Calculated properties

DFT-PBEsol run on HfNb3O8 [R-3m], +2% biaxial strain in the (0001) plane finished: mean atomic volume = 10.3 Å³/atom
PBE0 run on Zn2SnCdTe4 [#82] finished: theoretical direct band gap = 2.388 eV, median photon energy hν for optical transitions = 4.700 eV
rSCAN run on β-beryllium nitride, biaxially strained by +3% in the (0001) plane finished: direction-averaged hole mass mh (harmonic mean) = 0.767 mₑ, strain energy = 20.63 meV/atom, half-trace of the in-plane stress tensor (compression negative) = 15.69 GPa
r²SCAN+rVV10 run on CoMn2NbO6 [P1] (remark: doubtful) finished: average electron effective mass = 2.56 mₑ
DFT-HSE06 run on In2Al3NP4 [R3m] finished: theoretical direct band gap = 0.461 eV
revTPSS run on PbHgSeTe [P3m1] finished: mean atomic volume = 37.2 Å³/atom
DFT (LDA) run on Sr2IrO4 [I4/mmm] finished: net spin moment = 0.00 μ_B/atom [experimental value: Sr2IrO4 (I41/acd): saturation moment per atom 0.0071 μB (polycrystal, 5 K, weak ferromagnet, value at 70 kOe, magnetometry)]
DFT-HSE06 run on HfAgBaLiS4 [#112] finished: mass per unit volume = 4.728 g/cm3, mean nearest-neighbour distance = 2.533 Å, unit cell dimension a = 6.840 Å, c-axis length = 8.389 Å, mean distance between the lithium site and the 4 closest atoms = 2.509 Å